DFT results

- Co$_2$NiCu (space group R3m), +0.8% equibiaxial strain in (10$\bar{1}$0): MACE-MPA-0 (machine-learned potential) energy difference ΔE with respect to the unstrained lattice 1.429 meV/atom, direction-averaged in-plane stress σ$_{ip}$ (positive for tension) 2.518 GPa
- ordered W$_{0.5}$Mo$_{0.5}$STe (space group P$\bar{6}$m2), -1% equibiaxial strain in (10$\bar{1}$0): rev-vdW-DF2 energy difference ΔE with respect to the unstrained lattice 0.820 meV/atom, direction-averaged in-plane stress σ$_{ip}$ (positive for tension) -0.913 GPa
- wurtzite silicon carbide, under uniaxial strain of -1.5% in the [11$\bar{2}$0] direction, other dimensions fixed: EDIP (force field) energy difference ΔE with respect to the unstrained lattice 3.282 meV/atom, uniaxial tensile stress (negative in compression) -6.803 GPa
- alpha-BiI (space group C2/m), +1.2% shear strain between [010] and [100]: r2SCAN+D3(BJ) energy difference ΔE with respect to the unstrained lattice 0.252 meV/atom, shear stress σ$_s$ 0.166 GPa
- ordered W$_{0.5}$Mo$_{0.5}$Ru$_3$ (space group P$\bar{6}$m2), uniaxially strained by +1% along [0001]: PET-OMAD-S (machine-learned potential) energy difference ΔE with respect to the unstrained lattice 2.049 meV/atom, uniaxial tensile stress (negative in compression) 4.721 GPa
- Co$_4$Hf$_4$Ge$_7$ (space group I4/mmm), under biaxial strain of +1% in the (001) plane, other dimensions fixed: PET-OMat-S (machine-learned potential) energy difference ΔE with respect to the unstrained lattice 3.617 meV/atom, direction-averaged in-plane stress σ$_{ip}$ (positive for tension) 3.760 GPa
- cubic perovskite cesium cadmium chloride, -3% equibiaxial strain in (001): BLYP energy difference ΔE with respect to the unstrained lattice 10.18 meV/atom, direction-averaged in-plane stress σ$_{ip}$ (positive for tension) -1.787 GPa
- ordered SnS$_{0.5}$Se$_{0.5}$ (space group R$\bar{3}$m), under biaxial strain of -1.5% in the (11$\bar{2}$0) plane, other dimensions fixed: GGA-PBE energy difference ΔE with respect to the unstrained lattice 4.896 meV/atom, direction-averaged in-plane stress σ$_{ip}$ (positive for tension) -1.996 GPa
- TiSiN$_2$O (space group P2$_1$), under biaxial strain of +4.5% in the (001) plane, other dimensions fixed: PET-OMat-S (machine-learned potential) energy difference ΔE with respect to the unstrained lattice 44.97 meV/atom, direction-averaged in-plane stress σ$_{ip}$ (positive for tension) 11.15 GPa
- ordered YSc$_{0.5}$Al$_{0.5}$N$_2$ (space group R$\bar{3}$m), under biaxial strain of +1.5% in the (10$\bar{1}$0) plane, other dimensions fixed: PET-OMat-S (machine-learned potential) energy difference ΔE with respect to the unstrained lattice 7.002 meV/atom, direction-averaged in-plane stress σ$_{ip}$ (positive for tension) 5.886 GPa
- ordered Sn$_{0.5}$Ge$_{0.5}$Se$_{0.25}$Te$_{0.75}$ (space group Cm), uniaxially strained by +0.8% along [001]: PET-OMat-S (machine-learned potential) energy difference ΔE with respect to the unstrained lattice 0.153 meV/atom, uniaxial tensile stress (negative in compression) 0.209 GPa
- ordered TlCl$_{0.5}$I$_{0.5}$ (space group Amm2), uniaxially strained by -3% along [100]: MACE-MPA-0 (machine-learned potential) energy difference ΔE with respect to the unstrained lattice 1.288 meV/atom, uniaxial tensile stress (negative in compression) -0.345 GPa
- Cu$_6$TeSe$_5$ (space group P3m1), -2% equibiaxial strain in (0001): PET-MAD-S 1.6 (machine-learned potential) energy difference ΔE with respect to the unstrained lattice 6.752 meV/atom, direction-averaged in-plane stress σ$_{ip}$ (positive for tension) -2.667 GPa
- Nb$_4$VC$_2$N$_3$ (space group Cm), -2% equibiaxial strain in (001): PET-OMat-S (machine-learned potential) energy difference ΔE with respect to the unstrained lattice 14.76 meV/atom, direction-averaged in-plane stress σ$_{ip}$ (positive for tension) -10.95 GPa
- ordered In$_{0.5}$Ga$_{0.5}$FeO$_3$ (space group P$\bar{3}$m1), -0.75% equibiaxial strain in (10$\bar{1}$0): MACE-MPA-0 (machine-learned potential) energy difference ΔE with respect to the unstrained lattice 0.687 meV/atom, direction-averaged in-plane stress σ$_{ip}$ (positive for tension) -1.252 GPa
- Ba3SrTa2O9 (space group P-3m1), +1.6% biaxial strain in the (11-20) plane: GGA-PBEsol energy difference ΔE with respect to the unstrained lattice 4.151 meV/atom, direction-averaged in-plane stress σ$_{ip}$ (positive for tension) 2.632 GPa